First-principles data

| Formula | Space group | Theory | Energy of mixing from LiNbO3 and LiTaO3 in the R3c structure [meV/atom] |
|---|---|---|---|
| Li2TaNbO6 | R3 | DFT (PBEsol) | 1.799 |